{"compound": "Ge2STe", "space_group": "Cm", "system": "+2.4% uniaxial strain along [100], other dimensions held", "method": "PBE", "mean NN distance [Å]": 2.596, "shortest Ge–neighbor distance in the first coordination shell [Å]": 2.490}
{"compound": "hafnium zirconium selenide HfZrSe4", "space_group": "Cmmm, #65", "system": "same cell size and shape as HfTiSe4", "method": "LDA", "calculated electronic band gap [eV]": 0.0}